formula & method & remark & W_sep [J m-2] \\
\hline
Fm-3m Cu (110) on top of F-43m BP (110) & r2SCAN+rVV10 & this method failed a lab check: work of separation & 2.35 \\